Calculated properties

formula & symmetry & system & theory & remark & result \\
\hline
diffusion of the pair of substitutional Mg and a vacancy on Al sites in bulk CsCl-type IrAl & - & - & r2SCAN meta-GGA & not checked against measurements & diffusion barrier 2.88 eV \\
WC & P-6m2 & interstitial Cl, another low site, Cl takes a site of C and pushes that atom out, Cl next to 6 W and 9 C, host C displaced off the lattice sites, 0.05 Å from the nearest ideal C site & r2SCAN+rVV10 on rescaled r2SCAN geometries & not checked against measurements; the small cell strains the interstitial, raising its energy & ZPE-uncorrected site energy measured from the r2SCAN-preferred chlorine site (coordination of 6 W and 9 C, host carbon displaced off the lattice sites) 0.13 eV \\
non-crystalline In-Zn oxide of metal composition In:Zn = 5:1 & - & O atom (bonded to 3 In and 1 Zn at 1.95 to 2.23 Å), no defects, quench #4 & LAK on r2SCAN geometries & such values missed their lab check; a learned potential made the glass & electric quadrupole coupling constant C_Q of the O-17 nucleus 2.59 MHz \\
titanium monosilicide & #62 & (100) surface plane, FeB-type structure, axes b < c < a, 19.5 Å slab, relaxed in the 1×1 cell, cut between atomic planes 0.96 Å apart, with Ti outermost on both sides & r2SCAN meta-GGA & r2SCAN probably overstates the clean faces' magnetism & work function Φ 2.87 eV \\
Ge dangling bond back-bonded to two Ge and one O near the SiO$_2$/Ge(001) interface & - & 0.6 Å into the Ge from interface 1, total charge 0, reaction: Ge• + H2 → Ge-H + H & LC-ωPBE & one path at one site in one model; not checked against measurements & E(separated products) − E(separated reactants) 1.15 eV \\
the gas-phase dissociative ionization e⁻ + PtCl2(cod) → PtCl(cod)⁺ + Cl + 2 e⁻ & - & cod: 1,5-cyclooctadiene & ωB97M-V//ωB97X-D3(BJ) & not checked against measurements & thermochemical threshold at 0 K 10.39 eV \\
monoclinic HfO2 & P21/c & C on O's site next to Sc on Hf's site, charge 0, spin 1/2, on the O site with 3 Hf at a mean 2.08 Å, about C1 symmetry, nucleus: C with 1 O at 1.39 Å, 2 Hf at 2.25 to 2.49 Å and 1 Sc at 2.29 Å, part of the defect and with the most spin & PBEsol on HSE06 geometries & - & ¹³C isotropic hyperfine parameter a$_{iso}$ 47.6 MHz; b(¹³C) (where A∥ = a + 2b) 53.7 MHz; integrated spin magnetization in the atom's Voronoi volume 0.585 electrons \\
the reaction 2 Ni(EtCp)2(g) + 9/2 [AlH(CH3)2]2(g) → Ni2Al3(s) + 6 Al(CH3)3(g) + 4 cyclo[C(CHCH3)CHCHCHCH](g) + 13/2 H2(g) & - & - & ωB97M(2) with measured sublimation enthalpies and rev-vdW-DF2's formation energy of the solid & the same calculation in ωB97M-V missed its lab check & ΔH(298 K) of reaction 4.76 eV \\
hydroxylated (101) surface of α-cristobalite SiO$_2$, 4.9 OH nm⁻², all single silanols & - & reaction O-H* + Fe(iPr-amd)2 → O-Fe(iPr-amd)* + HiPr-amd (first ligand exchange; iPr-amd = N,N'-diisopropylacetamidinato), 1.63 nm² supercell & rev-vdW-DF2//r2SCAN+rVV10 & r2SCAN+rVV10 missed its lab check on barriers & activation barrier from the adsorbed state 0.20 eV; ΔE$_{TS}$ with reactants at infinite separation as reference -0.85 eV; activation energy of the reverse reaction starting from the adsorbed products 0.94 eV; overall energy barrier including desorption (largest rise from any state to a later one) 1.45 eV \\
aqueous-phase scission of the hafnium–oxygen bond in Hf(OH)$_3$-OHf(OH)$_3$ (a molecular model for HfO$_2$) by the HF$_2$⁻ ion & - & no additional explicit H2O molecules, 1 mol/L etchant, path in which the incoming group first binds to the metal & PBE0-D3(BJ)/SMD//B3LYP-D4 & this method missed its lab check; includes the metal's uptake of water; the metal may hold too few waters; with so few waters the separated reactants lie too high, so the etchant seems too reactive; forms with a further bridge, which can be much lower, were left out & G(TS2) − ΣG(isolated reactants) for the Hf–F bond-forming step at 25 °C -32.4 kJ mol⁻¹; Gibbs energy of the 2nd intermediate with respect to the infinitely separated reactants at 25 °C (bond retained, new group other than water coordinated to the metal) -103.4 kJ mol⁻¹; G(TS3, H transfer) − G(isolated reactants) at 25 °C -56.3 kJ mol⁻¹ \\
aqueous Si-Br hydrolysis on post-halogen-etch Si (Si(SiH$_3$)$_3$-Br cluster) with H$_3$O⁺ as the acid & - & 1 extra explicit H2O, etchant concentration 1 mol/L, stepwise via adduct & LC-ωPBE-D3(BJ)/SMD//B3LYP-D4 & this method missed its lab check; rough, as its top isn't a saddle; with so few waters the barrier may be far off & ΔG‡(25 °C, largest rise from reactants or any earlier minimum) 122.0 kJ mol⁻¹; per-bond log10 TST rate (rate in s⁻¹) for 1 M etchant at T = 25 °C -8.6 \\
fluorinated ZnO(10$\bar{1}$0) (wurtzite) with F at 11.9 per nm² & - & F atom (bonded to 3 Zn of the surface) of reacted F2 (split into 2 × F (on Zn)), surface concentration Γ = 0.75 nm⁻² & r2SCAN ΔSCF on r2SCAN+rVV10 geometries & its lab check passed, but had no case like this; the surface is metastable, as it has a lower form; other products may be lower & F 1s BE (vs. E$_{vac}$ of the adsorbate-free surface, one-point calibration to experiment) 691.94 eV \\
a-InGaZnO (In:Ga:Zn = 3:2:1) & - & O atom (bonded to 2 In and 1 Ga; 3.22 Å from the defect) at an O vacancy holding two H (charge +2; as one H on metal and a hydroxyl; the missing O was bonded to 2 In, 1 Ga and 1 Zn; nearest metals Zn at 1.8 Å, Ga at 1.9 Å, In at 2.8 Å, In at 2.8 Å and In at 3.2 Å) & r2SCAN meta-GGA & not checked against measurements; a learned potential made the glass; without the cell's charged background, about 0.2 eV higher per unit of positive charge; with the core hole its sign may differ & O 1s binding energy shift without final-state effects, relative to the O average in the defect-free film -0.09 eV; initial-state chemical shift of the O 1s XPS binding energy from the same atom's defect-free value 0.29 eV \\
isolated system of one neutral technetium atom and one neutral rhenium atom & - & lowest state found, E(AB) − E(A) − E(B) & scalar-relativistic CCSD(T) & not checked against measurements; lacks spin-orbit coupling, which matters here & energy relative to the separated atoms at R = 1.3 Å 46.26 eV; energy relative to the separated atoms at R = 1.4 Å 25.53 eV; energy relative to the separated atoms at R = 1.5 Å 13.00 eV; energy relative to the separated atoms at R = 1.8 Å -0.660 eV; energy relative to the separated atoms at R = 2 Å -1.780 eV \\
H-free amorphous silicon oxycarbide with 9 at.% C (Si$_{42}$C$_{10}$O$_{64}$ model) & - & reaction Si-C + HCl → Si-Cl + H-C of one molecule with one Si-C bond, one typical bond, r(Si–C) = 1.89 Å, CN(attacked Si) = 2 O + 2 C, CN(leaving C) = 4 Si, θ at C = 84°, 103°, 112° relative to the bond & r2SCAN+rVV10 & the glass is a bond-switching model; other bonds change too; rough, as the saddle's unstable mode wasn't resolved & zero-point correction to E$_{TS}$, with the free gas and the empty glass as reference 0.06 eV \\
a-GeSe$_2$ & - & one HCl molecule, deepest energy well in a single cell, centered 3.39 Å from the closest atom of the undisturbed matrix, with a closest contact of 2.34 Å between H and Se & r2SCAN on r2SCAN+rVV10 geometries & not checked against measurements; a learned potential made the glass & solution energy (relative to the free gas, negative if bound) -0.21 eV \\
F-terminated Si(100)-(2×1) (one F per dimer atom) & - & C atom (in C6H15O3Si; bonded to 3 H and C; one of 3 alike) of reacted Si(OEt)4 (split into C6H15FO3Si (with F from the slab, with no bond to the surface) and C2H5O (on Si)), surface concentration Γ = 0.85 nm⁻² & HSE06 ΔSCF on r2SCAN+rVV10 geometries & not checked against measurements; other products may be lower & shift in C 1s core-electron binding energy from that of C bonded to 3 H and C in gas-phase Si(OEt)4 -0.17 eV \\
the aqueous cleavage of the Si-O bond of Si(OH)3-OGa(OH)2(H2O) (a cluster model of a silicate of Ga) by HF with H3O⁺ & - & 3 further explicit waters, etchant at 1 mol/L, its parts already together, associative path & PBE0-D3(BJ)/SMD//B3LYP-D4 & this method missed its lab check; includes the metal's uptake of water; the metal may hold too few waters; forms with a further bridge, which can be much lower, were left out & reactant-complex free energy at 25 °C, referenced to the free reactants -39.0 kJ mol⁻¹; free energy of the Si–F bond-forming transition state TS1 relative to the isolated reactants at 25 °C 10.1 kJ mol⁻¹; Gibbs free energy of the first intermediate (adduct) relative to the separated reactants at 25 °C -0.9 kJ mol⁻¹; relative Gibbs energy of TS2 (2 H transfers, 25 °C, separated reactants = 0) 11.9 kJ mol⁻¹; ΔG of the second intermediate vs. separated reactants (adduct, 25 °C) -2.1 kJ mol⁻¹; G(TS3, H transfer) − G(isolated reactants) at 25 °C 11.1 kJ mol⁻¹ \\
Pbcn-ZrO$_2$ containing 6.25 at.% Sc (cation basis) and 3.12 at.% Cl (anion basis) & - & fully relaxed, single Zr$_{30}$Sc$_2$O$_{62}$Cl$_2$ SQS & r2SCAN+rVV10 & - & effective number of nearest neighbors of Cl 3.4; mean bond distance of Cl to its bonded neighbours 2.600 Å \\
reaction SiH3CH3* → CH3* + SiH3* on Si-terminated MnP-type RhSi(011) (axes b < a < c) precovered with 4.4 PF3 per nm² & - & supercell area of 1.58 nm² & rev-vdW-DF2 & this method missed its lab check on clean surfaces' barriers; only an estimate, as no saddle converged; it binds differently on the clean surface & difference in gas-referenced transition-state energy between the covered and clean surfaces (covered − clean) 0.63 eV \\
process HF + Cd(OH)(TeH)(H$_2$O)$_2$ → CdF(OH)(H$_2$O)$_2$ + TeH$_2$ in the aqueous phase & - & undissociated species, c = 1 mol/L, pure H2O as implicit solvent only & ωB97M-V/C-PCM//B3LYP-D4 & checked against only a few measurements & ΔG of reaction (25 °C) 63.6 kJ mol⁻¹ \\
a-InGaZnO (In:Ga:Zn = 2:1:3) & - & metal atom (of those within 4 Å) whose 1s level changes most at interstitial H (charge +1) & LAK on r2SCAN geometries & such values missed their lab check, which had only other elements; a learned potential made the glass; some sites include a lasting rearrangement of the glass & mean magnitude of the ¹¹⁵In quadrupolar coupling constant C_Q over 12 sites where that atom is In 202 MHz; ¹¹⁵In nuclear quadrupole coupling constant C_Q (absolute value, minimum over 12 indium sites) 33 MHz; unsigned quadrupolar coupling C_Q of the ¹¹⁵In nucleus, greatest value among 12 sites where the species is In 288 MHz; 1σ variation over 12 In sites in the unsigned ¹¹⁵In NMR quadrupolar coupling C_Q 75 MHz; mean absolute ¹¹⁵In NQCC (C_Q) for the 6 sites with 5 O in the first coordination shell 215 MHz; mean absolute ¹¹⁵In NQCC (C_Q) for the 5 sites with 6 O in the first coordination shell 196 MHz \\
gaseous TaBr4 & - & name: tantalum tetrabromide & G0W0@ωB97X-D3(BJ)//ωB97X-D3(BJ) & not checked against measurements & binding energy of the occupied level numbered 7 from the HOMO, degenerate sets counted once 12.6 eV; binding energy of the occupied level numbered 8 from the HOMO, degenerate sets counted once 12.9 eV; binding energy of the occupied level numbered 9 from the HOMO, degenerate sets counted once 13.7 eV; binding energy of the occupied level numbered 10 from the HOMO, degenerate sets counted once 24.1 eV; binding energy of the occupied level numbered 11 from the HOMO, degenerate sets counted once 24.5 eV \\
reaction Ru(Cp)* + H* → Ru* + CpH* on Al/Ru-terminated RuAl(110) & - & - & rev-vdW-DF2 & this method missed its lab check; only an estimate, as no saddle converged & activation barrier from reactants adsorbed at infinite separation 2.44 eV \\